Calculated properties

Calculations on an In atom (bonded to 6 O; 3.93 Å from the defect) at an O vacancy (charge 0; the missing O was bonded to 3 Ga; nearest metals Ga at 1.5 Å, In at 2.2 Å, Ga at 2.8 Å, Ga at 2.9 Å and Ga at 3.4 Å) in amorphous In-Ga mixed oxide with a molar In-to-Ga ratio of 1:2 with r2SCAN (remark: such values missed their lab check, which had only other elements; a learned potential made the glass; the sign means little, as η is near 1) yield a quadrupole coupling C_Q of ¹¹⁵In of -141 MHz and a field-gradient asymmetry η of 0.91.
With HSE06-D3(BJ)//r2SCAN+rVV10, we obtain for the ligand transfer F* + SiHCl(CH3)2 → H* + SiFCl(CH3)2, which hands H to a top Hf atom (originally bonded to 5 F and 3 O) on fluorine-terminated m-HfO₂(1̄11) with a F surface density of 18.3 nm⁻² (surface unit cell of 1.31 nm²) (remark: not checked against measurements; the starting site has a lower form; the surface is metastable, as it has a lower form) an adsorption energy before reaction (negative if bound) of -0.75 eV, a reaction energy (from the separated reactants to the adsorbed products, before desorption) of 0.12 eV and a reaction energy (from the separated reactants to the separated products, in the surface's lowest form found) of 0.24 eV.
Calculations on a Ga atom (bonded to 4 O at 1.81 to 1.86 Å) in amorphous Ga-Zn mixed oxide with a molar Ga-to-Zn ratio of 2:1 (pristine, quenched model 7) with LAK on r2SCAN geometries (remark: such values missed their lab check; a learned potential made the glass; the sign means little, as η is near 1) yield a quadrupole coupling C_Q of ⁷¹Ga of -10.5 MHz.
With PBEsol, we obtain for Beᵢ diffusion in zinc-blende GaAs (#216) (path: the lowest for long-range travel, charge +2) (remark: the same calculation in r2SCAN missed its lab check) a lowest principal value of the saddle's elastic dipole less the ground state's orientation average (positive if it expands the crystal) of -1.8 eV, a middle principal value of the saddle's elastic dipole less the ground state's orientation average (positive if it expands the crystal) of -1.7 eV and a highest principal value of the saddle's elastic dipole less the ground state's orientation average (positive if it expands the crystal) of 1.7 eV.
With r2SCAN, we obtain for Ag at the Rh/TiN coincidence phase boundary with (111) planes facing each other and Ti-terminated TiN (1 solute per 1.00 nm², 16:13 surface unit cell match, twist angle 13.9°, TiN strain -0.4% and -0.4%) (remark: this method missed its lab check; an idealized interface, with no sites tried inside the TiN; the conductor would break within itself first) a Rice-Wang change in the work of separation per solute atom (negative if embrittling) (solute on the TiN fracture surface) of -0.89 eV and a change in the work of separation per area (solute on the TiN fracture surface) of -0.14 J/m².
With HSE06, we obtain for a Si atom (bonded to 2 O at 1.60 to 1.75 Å and 2 N at 1.67 Å; 1.6 Å from the defect's centre; 1.0 Å into the amorphous Si4O5N2 from the interface) at an N vacancy (charge +1; 0.4 Å into the amorphous Si4O5N2 from the interface) in a stack of Si₄O₅N₂ layer on the (001) surface of silicon (remark: one small model of the interface; atoms move off their sites) an intrinsic-atomic-orbital (IAO) charge of Si (ground state) of 1.64 e.
With r2SCAN with a full core hole, we obtain for an O atom (neighbours In at 2.08 Å (which has 4 O), In at 2.22 Å (6 O), In at 2.25 Å (6 O), In at 2.31 Å (5 O)) in amorphous In-Zn oxide (In:Zn = 2:1) (defect-free, quenched sample 8, 1 eV broadening, energy scale calibrated to ZnO's measured peak) (remark: such values missed their lab check; a learned potential made the glass) an onset of the O K-edge absorption (where the cross-section reaches 0.25 Mb) of 531.48 eV, a centroid of the O K-edge absorption (over 528 to 548 eV) of 538.35 eV, a peak energy of the O K-edge absorption (1st of 3 peaks) of 533.7 eV, a peak energy of the O K-edge absorption (2nd of 3 peaks) of 537.9 eV and a peak energy of the O K-edge absorption (3rd of 3 peaks) of 546.5 eV.
With r2SCAN+rVV10, we obtain for SiMe3Cl adsorbed on AlN(0001), with three F for every four top Al atoms (molecular adsorption, coverage 1.00 nm⁻²) (remark: not checked against measurements; the slab has an unscreened polarization field; at best metastable, as a reacted form is lower in r2SCAN+rVV10; a bond of the surface opens) an adsorption energy (negative if bound) of -1.86 eV.
Calculations on the reaction Ir(CH2CHCHCH2)(Cp)* → Ir(CH2CHCCH2)(Cp)* + H* on Ir(111) precovered with 5.6 CO per nm² (1.61 nm² surface supercell) with RPBE//rev-vdW-DF2 (remark: the barrier may be too low, as DFT didn't follow the whole path; the saddle is mainly another motion than the bond's breaking) yield an energy of the transition state less that on the clean surface, both relative to the gas of 0.47 eV.
Calculations on a Sr-for-Hf substitution in HfZrO₄ (#4) (alloy with an ordered atomic arrangement) with r2SCAN yield a distance from the Sr atom to its nearest neighbour, O (charge -1) of 2.31 Å and a displacement of the Sr atom from the lattice site (charge -1) of 0.14 Å.
With HSE06 on r2SCAN geometries, we obtain for 4H-SiC (P63mc) doped with oxygen to 3.0×10²¹ cm⁻³ (6.25% of the carbon sites) (supercell with periodic neutral dopants, hexagonal site, 4 nearest-neighbour Si, lattice vectors of the undoped host (r2SCAN), site symmetry m, scalar-relativistic (no SOC)) (remark: not checked against measurements; the structure may be peculiar to so small a cell; another form is close in energy, and other methods may prefer it; the conduction band edge is ill-defined) a shift on doping of the fourth-lowest level into which the conduction band edge splits of 0.473 eV, a spectral weight of the fourth-lowest level into which the conduction band edge splits of 10 %, a shift on doping of the fifth-lowest level into which the conduction band edge splits of 0.568 eV and a spectral weight of the fifth-lowest level into which the conduction band edge splits of 10 %.
With optB88-vdW//rev-vdW-DF2, we obtain for c-C(CH₃)(NCH₃)N(CH₃)Si/Ni(111) (remark: the same calculation in rev-vdW-DF2 missed its lab check; a bond is so stretched that an adsorbate may be little more than its pieces; some starts fell apart, so it may be short-lived) a formation energy (against CH4(g), NH3(g), SiH4(g) and H2(g)) of 2.74 eV.
With r2SCAN on r2SCAN+rVV10 geometries, we obtain for a surface Si atom (bonded to 3 Si, and to N of the adsorbate; 0.4 Å below the adsorbate-free surface's top heavy atom) beside reacted SiH2(NEt2)2 (split into C4H12NSi (on Si) and C4H10N (on Si)) on bare Si(100), with buckled dimers (p(2×2)) (coverage 0.42 per nm²) (remark: other products may be lower) a Bader charge of Si (ground state) of 0.27 e and a Bader charge of Si (with the core hole, counting its charge) of -0.60 e.
With PBEsol, we obtain for diffusion of the N self-interstitial along the Σ5 (210)[001] symmetric tilt grain boundary in rock-salt TiN (remark: not checked against measurements) a segregation energy from the same defect in bulk TiN (negative if bound) of -3.85 eV.
With G0W0@ωB97X-D3(BJ)//ωB97X-D3(BJ), we obtain for gaseous ZrH(NHMe)3 (name: hydridotris(methylamido)zirconium) (remark: not checked against measurements) a binding energy of occupied level 1 (counted from the highest, with levels of like energy grouped) of 8.8 eV, a binding energy of occupied level 2 (counted from the highest, with levels of like energy grouped) of 9.0 eV, a binding energy of occupied level 3 (counted from the highest, with levels of like energy grouped) of 9.4 eV, a binding energy of occupied level 4 (counted from the highest, with levels of like energy grouped) of 11.6 eV, a binding energy of occupied level 5 (counted from the highest, with levels of like energy grouped) of 14.0 eV and a binding energy of occupied level 6 (counted from the highest, with levels of like energy grouped) of 14.3 eV.
With HSE06, we obtain for a Si dangling bond (backed by three Si) with added S near the interface of SiO2 on Si0.75Ge0.25(001) strained to Si (located in Si₀.₇₅Ge₀.₂₅, interface 2 at a distance of 0.8 Å) (remark: one site in one model; the site was built around H, so may be tight; a lower structure may be missing; the passivant also bonds to other atoms; the defect moves or rebonds away from this site; not checked against measurements) a binding energy (positive if bound) relative to a free S atom (charge +1 before and after) of 4.31 eV and a binding energy (positive if bound) relative to a free S atom (Fermi level at the VBM of Si0.75Ge0.25) of 4.00 eV.
With RPBE-D3//r2SCAN+rVV10, we obtain for CF2 adsorbed on fluorinated monoclinic ZrO2(001), with 7.5 bridging F per nm² (coverage 0.93 per nm², intact) (remark: not checked against measurements) an adsorption energy (negative if bound) of -0.75 eV.
With RPBE, we obtain for Mo-for-Ni substitution at the Σ11 (113)[11̄0] symmetric tilt grain boundary in cubic fluorite-type NiSi₂ (one segregated atom for every 0.72 nm² of boundary) (remark: not checked against measurements) a segregation energy from a substitutional site in bulk NiSi2 (negative if bound) (most stable site) of -0.75 eV.
With r2SCAN, we obtain for interstitial O at the threading screw (c-type) dislocation in GaN (P63mc) (Burgers vector [0001], line along [0001], lowest core structure found, one defect per 10.4 Å of line) (remark: not checked against measurements) a transition level above the bulk valence band (+2/+1, at the core) of 1.17 eV, a transition level above the bulk valence band (+1/0, at the core) of 1.21 eV, a transition level above the bulk valence band (+2/+1, in the bulk) of 0.99 eV, a transition level above the bulk valence band (+1/0, in the bulk) of 1.01 eV and a transition level above the bulk valence band (0/-2, in the bulk) of 2.14 eV.
Calculations on an In atom (bonded to 4 O; to 5 O without the defect; 3.61 Å from the defect) at an O vacancy holding one H (charge -1; as H on metal; the missing O was bonded to 3 In; nearest metals In at 1.7 Å, In at 1.9 Å, In at 2.2 Å, In at 3.3 Å and In at 3.7 Å) in amorphous In2O3 with r2SCAN (remark: such values missed their lab check, which had only other elements; a learned potential made the glass; the structure isn't a minimum in HSE06; it may ionize in a larger cell; metals trap two of the electrons, and in HSE06 such forms are almost never as stable as charge +1) yield a quadrupole coupling C_Q of ¹¹⁵In of -324 MHz and a field-gradient asymmetry η of 0.36.
With ωB97M-V//ωB97X-D3(BJ), we obtain for the reactant complex of the gas-phase abstraction Rh(EtCp)(CO)2 + O → Rh(cyclo[C(CH2CH2)CHCHCHCH])(CO)2 + OH (triplet) (remark: not checked against measurements) an enthalpy at 298 K relative to the separated reactants of -63.5 kJ/mol.
With binary-encounter-Bethe (BEB) theory on Hartree-Fock orbitals with an ωB97M-V threshold, we obtain for gaseous InMe2(NHMe) (name: dimethyl(methylamido)indium) (remark: this method missed its lab check) a peak total electron-impact ionization cross section of 15.7 Å².
With PBE0-D4//rev-vdW-DF2, we obtain for gaseous Zn2(C17H32N3)2(Et)2 in the saturated vapor over solid Zn2(C17H32N3)2(Et)2 (C17H32N3 has SMILES CCN(CC)C(=NC1CCCCC1)[N-]C1CCCCC1) (molecular crystal, space group P-1) (remark: the same calculation in rev-vdW-DF2 missed its lab check on differences between like compounds; melting and decomposition are ignored; this method overstates metal-organics' vapor pressures, on average over tenfold; a very soft mode may overstate the entropy and pressure) a mole fraction (at the temperature where the vapor pressure is 1 Torr) of 0.019.
Calculations on the gas-phase dissociation B(iPr)3⁺ → B(iPr)2 + iPr⁺ with ωB97M-V//ωB97X-D3(BJ) (remark: not checked against measurements) yield a dissociation energy at 0 K of 2.80 eV.